Calculations on Te on O's site in bixbyite In2O3 (Ia-3) (net spin 0 μB at charge +2 and 1 μB at charge +1) with r²SCAN (remark: one charge is never the lowest (negative U); from an extrapolated curve; such values missed their lab check) yield a relaxation energy (charge +1, from the geometry of charge +2) of 0.92 eV and a Huang Rhys factor (charge +1, from the geometry of charge +2) of 39.
With r²SCAN with HSE06 band edges, we obtain for Re on Cu's site in Cu2O (Pn-3m) (remark: spin-orbit coupling matters here, and is left out; less sure for a partly filled d or f shell) a transition level above valence band (+1/0) of 1.23 eV, a transition level below conduction band (+1/0) of 0.80 eV, a transition level above valence band (0/-1) of 1.67 eV and a transition level below conduction band (0/-1) of 0.37 eV.